Calculated properties

r²SCAN ΔSCF on r²SCAN+rVV10 geometries predicts that a C atom (bonded to H and 2 C, and to Al of the surface) of intact adsorbed MgCp2 on bare AlN (10-10) substrate (surface concentration Γ = 1.08 nm⁻²) (remark: not checked against measurements; partly dissociated, with a bond stretched by over 18%) has a core-level C 1s binding-energy shift (relative to C bonded to H, 2 C and Mg in gaseous MgCp2) of -0.33 eV, an initial-state part of the C 1s shift (relative to C bonded to H, 2 C and Mg in gaseous MgCp2) of 1.19 eV and a final-state (screening) part of the C 1s shift (relative to C bonded to H, 2 C and Mg in gaseous MgCp2) of -1.52 eV.

transition-state theory with Eckart tunneling on PBE0-D3(BJ)//ωB97X-D3(BJ) gives the gas-phase protolysis MoCp(CO)2(NO) + HI → MoI(CO)2(NO) + CpH (remark: the same calculation in ωB97M-V missed its lab check on rates) a log10 of the rate constant in cm³ molecule⁻¹ s⁻¹ (100 °C, high-pressure limit) of -25.9, a log10 of the rate constant in cm³ molecule⁻¹ s⁻¹ (200 °C, high-pressure limit) of -23.5, a log10 of the rate constant in cm³ molecule⁻¹ s⁻¹ (300 °C, high-pressure limit) of -21.8 and a log10 of the rate constant in cm³ molecule⁻¹ s⁻¹ (400 °C, high-pressure limit) of -20.6.

rev-vdW-DF2 on r²SCAN+rVV10 geometries predicts that one CH4 molecule in organosilicate glass (SiCOH) with two methyl groups to three Si (modelled as Si27C18O45H54) (at one cell's lowest site, centred 2.68 Å from the nearest atom of the undisturbed glass, closest contact H to H 2.36 Å) (remark: not checked against measurements; the glass is a bond-switching model) has a solution energy (from the free gas, negative if bound) of -0.24 eV.

transition-state theory on ωB97M(2)//PBE0-D3(BJ) predicts that the gas-phase reaction As(OiPr)3 + H2O → As(OH)(OiPr)2 + iPrOH (remark: not checked against measurements; the barrier from the reactants' complex may be much higher) has a log10 of the rate per molecule in s⁻¹ under 100 Pa of the co-reactant (200 °C) of -9.7, a log10 of the rate per molecule in s⁻¹ under 100 Pa of the co-reactant (300 °C) of -7.7 and a log10 of the rate per molecule in s⁻¹ under 100 Pa of the co-reactant (400 °C) of -6.3.

RPBE on r²SCAN geometries predicts that Na migration by the vacancy mechanism in CoSi2 [Fm-3m] (on Si's site, paired with a vacancy of Si, rich limits set by the pure elements or spontaneous vacancies, ignoring other compounds) (remark: the same calculation in r2SCAN missed its lab check; diffusion in real samples may be far faster) has an activation energy of diffusion with equilibrium vacancies (Co-rich) of 1.98 eV and an activation energy of diffusion with equilibrium vacancies (Si-rich) of 2.60 eV.

ωB97X-D3(BJ) predicts that the gas-phase reaction SiCl(CH3)3 + Si(O)(OSiH3)2 → Si(CH3)3(OSiCl(OSiH3)2) (second reactant: a molecular model of a silanone, which is an Si=O; surface modeled: silica) has a Si-Cl distance (broken bond, in the product) of 3.80 Å, a Si-Cl Mayer bond order (broken bond, in the product) of 0.00, a Si-O distance (new bond in the product) of 1.67 Å, a Si-O Mayer bond order (new bond in the product) of 1.01, a Si-Cl distance (new bond in the product) of 2.06 Å and a Si-Cl Mayer bond order (new bond in the product) of 1.12.

r²SCAN+rVV10 gives Cu_3 cluster on monolayer MoTe2 (unreacted adsorbed state) (remark: this method missed its lab check) an energy of the heaped or upright form less the flat-lying form of -0.23 eV.

hybrid DFT (HSE06) predicts that diffusion of the Ge_Si-V_Si complex in 3C-SiC [F-43m] (path: the lowest for long-range travel, charge 0) (remark: not checked against measurements) has a lowest principal value of the saddle's elastic dipole less the ground state's orientation average (positive if it expands the crystal) of 5.1 eV, a middle principal value of the saddle's elastic dipole less the ground state's orientation average (positive if it expands the crystal) of 12.3 eV and a highest principal value of the saddle's elastic dipole less the ground state's orientation average (positive if it expands the crystal) of 31.0 eV.

ωB97M-V//ωB97X-D3(BJ) gives the gas-phase dissociative electron attachment e⁻ + IrMeCl3 → IrMeCl2⁻ + Cl (remark: not checked against measurements) a thermochemical threshold energy at 0 K of -0.49 eV.

HSE06-D3(BJ)//r²SCAN+rVV10 predicts that the reaction O-H* + HfCp2Me2 → O-Hf(C5H5)2Me* + CH4 (HfCp2Me2 = bis(cyclopentadienyl)dimethylhafnium) at a full inhibitor layer of acetic acid (bound by AcOH + OH* → C2H3O2* + H2O; 6.7 per nm²), less one molecule per cell, on amorphous HfO2 surface with an OH density of 6.7 nm⁻² (slab cell with a surface area of 1.19 nm²) (remark: not checked against measurements; a surface atom is drawn up, over an unknown barrier; one patch of a glass that a learned potential made) has a reaction energy (from the separated reactants to the adsorbed products) of -1.49 eV and a reaction energy (from the separated reactants to the separated products) of -1.26 eV.

LAK with a full core hole on r²SCAN geometries predicts that an O atom (neighbours Ga at 1.95 Å (which has 4 O), Zn at 2.04 Å (4 O), Zn at 2.07 Å (5 O), In at 2.10 Å (5 O)) in amorphous InGaZnO4 (defect-free, quenched sample 1, 1 eV broadening, energy scale calibrated to ZnO's measured peak) (remark: such values missed their lab check; a learned potential made the glass) has an onset of the O K-edge absorption (where the cross-section reaches 0.25 Mb) of 531.94 eV, a centroid of the O K-edge absorption (over 528 to 548 eV) of 538.51 eV, a peak energy of the O K-edge absorption (1st of 3 peaks) of 535.0 eV, a peak energy of the O K-edge absorption (2nd of 3 peaks) of 538.7 eV and a peak energy of the O K-edge absorption (3rd of 3 peaks) of 540.0 eV.

optB88-vdW//rev-vdW-DF2 predicts that the reaction iPr-dad* → 2 CH3CH(CH3)NCH* on Ni/Si-terminated NiSi(111) (iPr-dad: 1,4-diisopropyl-1,4-diazabutadiene) (remark: the same calculation in rev-vdW-DF2 missed its lab check; the surface itself rearranges; the barrier may be too low, as DFT didn't follow the whole path) has an activation barrier from the adsorbed reactant of 0.60 eV.

LAK + defect scattering theory gives a Nb atom occupying an Al lattice site (Nb_Al) in Al2Cu [I4/mcm] (remark: not checked against measurements) a residual resistivity in the dilute limit (averaged over directions) of 16.3 μΩ cm per at.%.

rev-vdW-DF2 gives MoBr2(ads) → MoBr(ads) + Br(ads) on the Mo(321) surface (remark: this method missed its lab check) an activation barrier from the adsorbed reactant of 0.07 eV.

ωB97X-D3(BJ) gives gaseous InMe2(NSi2H6) (name: (disilylamido)dimethylindium) a Hirshfeld charge on the In atom of 0.66 e, a Hirshfeld charge on each methyl ligand of -0.14 e and a Hirshfeld charge on the disilylamido ligand of -0.37 e.

DFT (PBEsol) gives wurtzite AlN containing 41.7 at.% yttrium relative to total cations (σ = 0, monodomain, single SQS configuration, Al28Y20N48) (remark: not checked against measurements) an elastic constant C11 of 222 GPa, an elastic constant C12 of 123 GPa, an elastic constant C13 of 120 GPa, an elastic constant C33 of 179 GPa and an elastic constant C44 of 68 GPa.

r²SCAN + Boltzmann transport with a constant relaxation time predicts that PbPdCa [P-62m] (at the r2SCAN equilibrium geometry) (remark: this method missed its lab check on Hall coefficients for a constant mean free path) has an ordinary weak-field Hall coefficient at 295 K (negative if electron-like) (field along a) of 4.09 ×10⁻¹⁰ m³/C, an ordinary weak-field Hall coefficient at 295 K (negative if electron-like) (field along c) of 11.8 ×10⁻¹⁰ m³/C and an ordinary weak-field Hall coefficient at 295 K (negative if electron-like) (averaged over directions) of 6.68 ×10⁻¹⁰ m³/C.

transition-state theory with Eckart tunneling on ωB97M-V//ωB97X-D3(BJ) gives the gas-phase reaction Hf(CH3O)3Cp + HOSiH2OSiH2OH → Hf(OSiH2OSiH2OH)(CH3O)2Cp + CH3OH (second reactant: a molecular model of a pair of neighbouring silanols; surface modeled: silica) (remark: not checked against measurements; a proton relay through the neighboring OH wasn't searched, and can be far lower; overstated, as the saddle lies below the reactants) a log10 of the rate constant in cm³ molecule⁻¹ s⁻¹ (100 °C, high-pressure limit) of -10.8, a log10 of the rate constant in cm³ molecule⁻¹ s⁻¹ (200 °C, high-pressure limit) of -12.3, a log10 of the rate constant in cm³ molecule⁻¹ s⁻¹ (300 °C, high-pressure limit) of -13.3 and a log10 of the rate constant in cm³ molecule⁻¹ s⁻¹ (400 °C, high-pressure limit) of -14.0.

DFT (r2SCAN) gives a H–C defect pair (H_i–C_O) in ZrHfO4 [Pc] (polar orthorhombic phase, Hf and Zr in alternate (001) planes, charge +3, on the O site with 2 Zr at 2.04 to 2.16 Å and 1 Hf at 2.13 Å, atom: O with 1 C at 1.45 Å, 2 Zr at 2.20 to 2.28 Å and 1 Hf at 2.36 Å, 1.4 Å from the defect) a Bader charge of O (ground state) of -1.25 e and a change in the Bader charge of O (from the perfect crystal) of 0.07 e.

r²SCAN+rVV10 gives a Cl atom (bonded to Si; Cl-Si 2.09 Å) of intact adsorbed Si2Cl6 on clean C54 TiSi2(001) surface (surface concentration Γ = 0.64 nm⁻²) (remark: the thin slab distorts; the surface is metastable, as it has a lower form; partly dissociated, with a bond stretched by over 18%; at best metastable, as a reacted form is lower; a bond of the surface opens) a height above the adsorbate-free surface's top heavy atom of 4.0 Å.

r²SCAN+rVV10 gives orthorhombic antipolar HfO2 (space group No. 61, Pbca) containing aluminum on 6.25% of its cation sites and charge-balancing oxygen vacancies on 1.56% of its O sites (epitaxially strained to the (111) plane of the polar phase at +2% biaxial strain, in its own lowest-energy orientation, single Hf30Al2O63 SQS) a mean Bader charge of Al of 2.59 e, a mean Bader charge of Hf of 2.73 e and a mean Bader charge of O of -1.38 e.

ωB97M-V//ωB97X-D3(BJ) gives the gas-phase dissociation SiBr(OMe)3⁻ → SiBr(OMe)2⁻ + OCH3 (remark: not checked against measurements; the ion is at best metastable) a dissociation energy at 0 K of 2.38 eV.

scalar-relativistic r²SCAN predicts that the isolated neutral B–Pt diatomic system (lowest electronic state found, unrestricted calculation) has a net number of unpaired spins (1.1 Å apart) of 1, a net number of unpaired spins (1.2 Å apart) of 1, a net number of unpaired spins (1.3 Å apart) of 1, a net number of unpaired spins (1.4 Å apart) of 1 and a net number of unpaired spins (1.5 Å apart) of 1.

scalar-relativistic LDA gives the isolated neutral Sr–Xe diatomic system (lowest-energy state found, with respect to the isolated atoms) (remark: not checked against measurements) an interaction energy (3.75 Å apart) of -0.009 eV, an interaction energy (4 Å apart) of -0.040 eV and an interaction energy (4.4 Å apart) of -0.055 eV.